DFT results

CsUNbO6 (P21/c, no. 14); r2SCAN; electron effective mass: 32.00 electron masses
K2B4O7 (P-1, no. 2); r2SCAN; electron effective mass: 0.64 electron masses
AgIn3P2Se2 (P-4m2, no. 115); r²SCAN+rVV10; electron effective mass: 0.07 electron masses
Au(BF4)F (P4/n, no. 85); r2SCAN; electron effective mass: 2.60 electron masses
CsAgMnSe2 (I-4m2, no. 119); r²SCAN+rVV10; electron effective mass: 0.29 electron masses
Y3ScO6 (R-3, no. 148); r2SCAN; electron effective mass: 0.66 electron masses
Fr2NaScI6 (Fm-3m); r²SCAN+rVV10; electron effective mass: 2.50 electron masses
K2Na3OsO6 (C2/m, no. 12); r2SCAN; electron effective mass: 5.70 electron masses
Ba3Sc2F12 (P4/mbm, no. 127); r2SCAN; electron effective mass: 14.00 electron masses
Ag4HgGe2S7 (Cc); r2SCAN; electron effective mass: 0.18 electron masses
Tl3PbBr5 (P212121, no. 19); r²SCAN+rVV10; electron effective mass: 0.89 electron masses
BaAlCl5 (C2/c, no. 15); r²SCAN+rVV10; electron effective mass: 0.52 electron masses